DFT results

compound; space group; method; result
C₁₂H₉ClFNO₃; P1̄; r2SCAN+rVV10; "n-type DOS effective mass 3.5 m_e; N_c at 300 K 1.6e+20 cm^-3; E_CB2 − E_CB1 0.41 eV; hole mass 15 m_e; hole DOS effective mass 13 m_e; 300 K effective density of valence-band states N_V 1.2e+21 cm^-3"
MgMnPt₆; P4/mmm; r2SCAN meta-GGA; "plasma frequency 5.72 eV; v_F,rms 4.94 ×10⁵ m/s; ρ_0λ product 8.05 ×10⁻¹⁶ Ω m²; lowest plasma frequency ω_p 5.62 eV; ħω_p (max) 5.78 eV; resistivity × MFP along the best axis 7.98 ×10⁻¹⁶ Ω m²"
C₂H₁₄B₂N₂; P2₁/c; r2SCAN meta-GGA; bandgap (r2SCAN, SOC not included) 6.51 eV
NaSc3(H2PO3)6(HPO3)2; P-1; r2SCAN meta-GGA; "average Na Bader charge 0.91 e; average Sc Bader charge 2.24 e; average H Bader charge -0.05 e; average P Bader charge 3.68 e; average O Bader charge -1.52 e"